Formula & System & Theory & Remark & ALD window upper limit (scan range 50–400 °C) [°C] \\
\hline
thermal Ru ALD (precursor: Ru(TMM)(CO)₃, first reactant: O₂, second reactant: NH₃, substrate: Ru(0001)) & doses: 10 Pa for 2 s then 100 Pa for 10 s then 100 Pa for 10 s, with 5 s purges, tmm: trimethylenemethane & a mean-field microkinetic model on rev-vdW-DF2 (worse than guessing on published processes) & this model missed its lab check; the model has no sink for the precursor's carbon, so any that stays limits growth; no sign that the precursor is stable; rests on which adsorbates are assumed to crowd each other; the precursor may go on decomposing, so the real window may end far lower; the film may be impure & 375 \\
thermal ALD recipe for Rh on Rh(111) (Rh(acac)3 dose, purge, O₂ dose, purge) & doses: 10 Pa for 2 s then 100 Pa for 10 s, with 5 s purges, acac: acetylacetonate & a mean-field microkinetic model on r2SCAN+rVV10//rev-vdW-DF2 (worse than guessing on published processes) & this model missed its lab check; the model has no sink for the precursor's carbon, so any that stays limits growth; no sign that the precursor is stable; the slab's lower magnetic state isn't used & 400 \\